Simulation summary

Q: What does DFT (r2SCAN) give for the hydrogen-decorated oxygen vacancy close to the a-Al2O3/bixbyite-In2O3(001) interface (0.0 Å into the bixbyite In2O3 from interface 1) (remark: one site in one model; the passivant doesn't stay bonded at the defect; a nearby site is lower; a lower state of another sort isn't counted; not checked against measurements)?
A: The binding energy (positive if bound) relative to a free H atom (Fermi level at the VBM of bixbyite In2O3) is 4.07 eV and the binding energy (positive if bound) relative to a free H atom (Fermi level at mid-gap of bixbyite In2O3) is 3.24 eV.

Q: What does r2SCAN+rVV10 give for wurtzite Al0.75Sc0.25N with 8.33% B on the cation sublattice ((0001) film at -1% biaxial strain, one quasi-random Al32Sc12B4N48 cell, single domain) (remark: this method missed its lab check)?
A: The piezoelectric constant d33,f of a clamped film (along its normal) is 7.30 pm/V.

Q: What does r2SCAN+rVV10 give for the reaction Si-N + HBr → Si-Br + H-N of one molecule with one Si-N bond in amorphous phase of Si2N2O (at one 1.73 Å bond picked for a low transition state, with the attacked Si bonded to 1 O and 3 N, and the leaving N to 3 Si at angles of 93° and 156° to the bond, at the transition state) (remark: a learned potential made the glass; the highest of 2 saddles; the attacked bond doesn't fully break; a higher saddle may lie on the way)?
A: The Bader charge of the attacked Si is 3.03 e, the Bader charge of the leaving N is -2.11 e, the Bader charge of the molecule's Br is -0.63 e and the Bader charge of the transferred H is 0.45 e.

Task: estimate the scalar-relativistic ωB97M-V result for an isolated pair of neutral Cu and Os atoms (lowest electronic state found, spin-unrestricted) (remark: unlike r2SCAN's).
Answer: net number of unpaired spins (1.5 Å apart) 1

Task: estimate the HSE06 on r2SCAN+rVV10 geometries result for Ti-substituted Hf0.5Zr0.5O2 (monoclinic, P21/c) with a Ti cation fraction of 6.25% (clamped to the polar phase's (111) plane at -1% biaxial strain, in its own lowest orientation, one quasi-random Hf15Zr15Ti2O64 cell) (remark: not checked against measurements; the monoclinic phase is strongly distorted).
Answer: computed band gap (counting any defect levels) 5.02 eV

Q: What does B2GP-PLYP-D3(BJ)//ωB97X-D3(BJ) give for gaseous Co(EtCp)H (name: (ethylcyclopentadienyl)hydridocobalt) (remark: the doublet is spin-contaminated, so the true gap may differ much)?
A: The electronic energy of the doublet relative to the quartet is 0.80 eV.

Task: estimate the r2SCAN on r2SCAN+rVV10 geometries result for a Ga atom (in C2H6Ga; bonded to 2 C, and to 3 Ir of the surface) of the adsorbed product of the step GaMe3 → GaMe2* + Me* on bare Ir(111) (coverage 0.98 per nm²) (remark: the product may have lower forms).
Answer: Bader charge of Ga (ground state) 1.03 e, Bader charge of Ga (with the core hole, counting its charge) 1.11 e and adsorbate's gain of Bader electrons with the core hole (which overstates the charge transfer) 0.86

Q: What does hybrid DFT (HSE06) give for Pd migration by the interstitial mechanism in wurtzite AlN (P63mc) (path: the lowest for long-range travel within one plane, charge 0) (remark: not checked against measurements)?
A: The lowest principal value of the saddle's elastic dipole less the ground state's orientation average (positive if it expands the crystal) is 0.6 eV, the middle principal value of the saddle's elastic dipole less the ground state's orientation average (positive if it expands the crystal) is 3.4 eV and the highest principal value of the saddle's elastic dipole less the ground state's orientation average (positive if it expands the crystal) is 7.8 eV.

Q: What does r2SCAN on r2SCAN+rVV10 geometries give for one Cl2 molecule in fluorosilicate glass (SiOF) with 7% F (modelled as Si36F8O68) (at one cell's lowest site, centred 3.38 Å from the nearest atom of the undisturbed glass, closest contact Cl to F 2.82 Å) (remark: not checked against measurements; the glass is a bond-switching model)?
A: The solution energy (from the free gas, negative if bound) is -0.21 eV.

Q: What does r2SCAN-D4//PBE0-D3(BJ) give for the gas-phase reaction MoOF4 → MoF4 + O (remark: not checked against measurements)?
A: The bond dissociation enthalpy at 298 K is 617.7 kJ/mol.

Task: estimate the PBE0-D3(BJ) result for the gas-phase reaction TiCpH(OMe)2 → TiCp(OMe) + MeOH.
Answer: magnitude of the transition state's imaginary frequency 1269 cm-1, Ti-H distance in the transition state (breaking bond) 1.840 Å, Ti-O distance in the transition state (breaking bond) 1.970 Å and O-H distance in the transition state (forming bond) 1.202 Å

Q: What does HISS give for a Re substitutional on Si in low quartz (SiO2) (net spin 1 μB at charge +2 and 2 μB at charge +1)?
A: The mass-weighted displacement ΔQ between the charge states (+2/+1) is 2.41 amu^½ Å and the largest displacement of an atom between the charge states (+2/+1) is 0.28 Å.

Task: estimate the LAK on r2SCAN geometries result for an O atom (bonded to 2 Ga and 1 Zn at 1.80 to 2.30 Å) in a-GaZnO (Ga:Zn = 1:2) (defect-free, quenched sample 1) (remark: such values missed their lab check; a learned potential made the glass).
Answer: quadrupole coupling C_Q of ¹⁷O -4.24 MHz

Task: estimate the rev-vdW-DF2 result for CH3CCHCCH* on Al/Ir-terminated IrAl(110) (remark: this method missed its lab check).
Answer: formation energy (against CH4(g) and H2(g)) 5.03 eV

Task: estimate the BEEF-vdW on rev-vdW-DF2 geometries result for an ordered monolayer of the phosphonic acid C12H24F3O3P (R-PO(OH)2 → RPO3H* + H*, R = 12,12,12-trifluorododecyl, H* on a surface anion) on bare (0001) surface of α-Al2O3 (3.83 molecules per nm², 3 per cell) (remark: not checked against measurements; includes a rearrangement of the surface).
Answer: reaction energy per molecule (from the uncoated surface and the gas, negative if favourable) -3.91 eV

Q: What does scalar-relativistic r2SCAN give for a neutral Ge atom interacting with a neutral Rh atom in vacuum (lowest electronic state found)?
A: The highest occupied orbital energy (0.3 Å apart) is -1.03 eV, the highest occupied orbital energy (0.35 Å apart) is -5.54 eV, the highest occupied orbital energy (0.4 Å apart) is -6.21 eV, the highest occupied orbital energy (0.45 Å apart) is -5.21 eV, the highest occupied orbital energy (0.5 Å apart) is -4.90 eV and the highest occupied orbital energy (0.6 Å apart) is -3.61 eV.